Calculated properties

Q: What does HISS give for substitutional C on the O site near the amorphous Al2O3/bixbyite In2O3(001) interface (6.2 Å away from interface 1, within the bixbyite In2O3) (remark: one site in one model; includes a wider rearrangement of the stack; an unsure charge correction; its depth differs with its charge; the same calculation in HSE06 missed its lab check)?
A: The transition level above valence band of bixbyite In2O3 (+6/+2) is 2.96 eV.